Calculated properties

| Compound | Space group | Case | Method | Remark | Result |
|---|---|---|---|---|---|
| gaseous BMe(NMe2)2 | - | name: bis(dimethylamino)(methyl)borane | G0W0@ωB97X-D3(BJ)//ωB97X-D3(BJ) | - | binding energy of occupied level 7, counted from the highest, with levels of like energy grouped 13.7 eV; binding energy of occupied level 8, counted from the highest, with levels of like energy grouped 13.9 eV; binding energy of occupied level 9, counted from the highest, with levels of like energy grouped 13.9 eV; binding energy of occupied level 10, counted from the highest, with levels of like energy grouped 14.7 eV; binding energy of occupied level 11, counted from the highest, with levels of like energy grouped 15.4 eV; binding energy of occupied level 12, counted from the highest, with levels of like energy grouped 15.6 eV |
| (Y, Li) co-doped rutile TiO2 (1 Ti-site Y and 1 interstitial Li in 16 f.u.) | - | stress-free P1 structure, lowest-energy arrangement identified | r2SCAN+rVV10 | not checked against measurements; the rutile cell can't hold a distortion that may lower it | O character of the VBM 0.98; Ti weight at the conduction band minimum (CBM) 0.93; O weight at the conduction band minimum (CBM) 0.07 |
| bare Ir(111) | - | band of the C-H stretch of CH2 bonded to C and Ir (the lower in wavenumber of 2 such; one mode per cell) at the reacting site after the step ZnEt* → Zn* + Et* (earlier: ZnEt2 dissociates at its bond to Et), 1.0 nm² cell | rev-vdW-DF2 | not checked against measurements; the product may have lower forms | per-cell infrared absorption intensity for light polarized normal to the surface 0.0 km/mol |
| amorphous In-Zn oxide (In:Zn = 1:5) | - | O atom (bonded to 2 In and 2 Zn; 3.08 Å from the defect) at interstitial H (charge +1; as a hydroxyl; nearest metals Zn at 2.2 Å, Zn at 2.3 Å, Zn at 2.4 Å, Zn at 2.5 Å and Zn at 2.6 Å) | LAK on r2SCAN geometries | such values missed their lab check; a learned potential made the glass | C_Q(¹⁷O) 2.20 MHz |
| aqueous cleavage of the Si-N bond of SiCl(OH)2-NHSiH3 (a cluster model of nitride with leftover Cl) by HO2⁻ (keeping its O-O bond) | - | 3 additional explicit water molecules, 1 M etchant, associative mechanism | LC-ωPBE-D3(BJ)/SMD//B3LYP-D4 | this method missed its lab check | ΔG(separated reactants → adduct IM3) at 25 °C 14.2 kJ/mol; G_rel of the 4th TS (Si–N bond-breaking step, 25 °C, separated reactants as reference) 16.8 kJ/mol; relative Gibbs energy of the post-reaction complex (25 °C, separated reactants as zero) -26.5 kJ/mol |
| InP | - | phosphorus antisite on the indium site paired with a phosphorus antisite on the indium site (PIn–PIn), defect charge of +2 | DFT (r2SCAN) | - | q_Bader(P) for one atom 4.4 Å from the defect center -0.57 e; q_Bader(In) for one atom 4.6 Å from the defect center 0.82 e; mean Bader charge on 2 In atoms at 5.4 Å from the defect centre 0.82 e; mean Bader charge on 2 In atoms at 5.5 Å from the defect centre 0.82 e |
| HfC | Fm-3m | vacancy-mediated migration of iridium, C sublattice, paired with V_C, rich limits at the elemental references or the onset of spontaneous vacancy formation, other compounds not considered | PBEsol on r2SCAN geometries | the same calculation in r2SCAN missed its lab check; diffusion in real samples may be far faster | Q with thermal equilibrium vacancies (Hf-rich limit) 2.81 eV; Q with thermal equilibrium vacancies (C-rich limit) 4.03 eV |
| 4H-SiC | - | silicon-site gallium paired with silicon-site titanium (GaSi–TiSi), 4H polytype, charge 0, spin 1/2, on the hexagonal site of Si and the quasi-cubic site of Si, about Cs symmetry, nucleus: C with 4 Si at 1.87 to 1.89 Å, 2.99 Å from the atom with the most spin, mean of 2 alike | hybrid DFT (HSE06) | probably depends on the cell's size | smallest-magnitude principal value of the ¹³C hyperfine tensor -0.61 MHz; middle principal component of the carbon-13 HFC tensor (ordered by magnitude) -0.91 MHz; largest-magnitude principal value of the ¹³C hyperfine tensor 8.32 MHz; core spin-polarisation contribution to the ¹³C Fermi contact term -3.46 MHz |
| amorphous Ga-Zn oxide (Ga:Zn = 1:2) | - | Ga atom (bonded to 4 O; 3.70 Å from the defect) at an O vacancy with one H 2.4 Å away (charge -1; as H on metal; the missing O was bonded to 1 Ga and 3 Zn; the metals nearest to the vacant site are Zn at 1.6 Å, Ga at 1.8 Å, Zn at 2.0 Å, Zn at 2.5 Å and Zn at 3.5 Å) | LAK on r2SCAN geometries | such values missed their lab check; a learned potential made the glass; metals trap two of the electrons, and in HSE06 such forms are almost never as stable as charge +1 | C_Q(⁷¹Ga) -20.2 MHz |
| Rh(CH2CHCH2)(CO)2 on CO/Rh(211) at a precoverage of 7.5 CO/nm² | - | cell cross-section 1.07 nm^2 | rev-vdW-DF2 | the layer rearranges into a higher form than its reference, and a lower one may exist | total net Bader charge summed over the adsorbate atoms 0.07 e; ΔWF on adsorption -0.32 eV; top harmonic vibrational frequency of the adsorbed species 3125 cm^-1 |
| hydroxylated α-Al2O3(0001) with 15.3 bridging OH per nm² | - | reaction O-SiH2(NHtBu)* + H2O → O-SiH2(OH)* + tBuNH2 (co-reactant's ligand exchange; following O-H* + SiH2(NHtBu)2 → O-SiH2(NHtBu)* + tBuNH2; the grafted Si is bonded to one O of the surface), slab area 1.37 nm² per cell | transition-state theory on HSE06-D3(BJ)//r2SCAN+rVV10 | r2SCAN+rVV10 missed its lab check on barriers | log10 of the number of barrier crossings per second per free site from the gas at 1 Torr and 100 °C -5.5; log10 of the number of barrier crossings per second per free site from the gas at 1 Torr and 200 °C -4.0; log10 of the number of barrier crossings per second per free site from the gas at 1 Torr and 300 °C -3.0; log10 of the number of barrier crossings per second per free site from the gas at 1 Torr and 400 °C -2.3; log_10 k(100 °C) for barrier crossing by the adsorbed reactant (k in s⁻¹) -2.6; log_10 k(200 °C) for barrier crossing by the adsorbed reactant (k in s⁻¹) 0.4 |
| Si DB with Si_2O backbonding near the HfSiO4/Si(001) interface | - | 0.7 Å into the Si from interface 1, the upper (001) face of Si against HfSiO4, total charge 0, reaction: Si• + H2O → Si-OH + H | DFT (r2SCAN) | one path at one site in one model; the start was held apart, and is no minimum; the released atom ends up bonded, not free; more than one step, with one saddle converged; the path dips below its start; not checked against measurements | forward energy barrier 0.22 eV |